Simulation summary

Task: estimate the r2SCAN meta-GGA result for a Ga atom (bonded to 4 O; 3.49 Å from the defect) at an O vacancy holding one H (charge -1; as H on metal; the missing O was bonded to 2 Ga and 1 Zn; nearest metals Ga at 1.8 Å, Ga at 1.9 Å, Zn at 2.4 Å, Zn at 3.1 Å and Zn at 3.3 Å) in low-density amorphous InGaZnO$_4$ (5.24 g/cm³) (remark: such values missed their lab check; a learned potential made the glass; metals trap two of the electrons, and in HSE06 such forms are almost never as stable as charge +1).
Answer: quadrupole coupling C_Q of ⁷¹Ga 21.9 MHz and field-gradient asymmetry η 0.62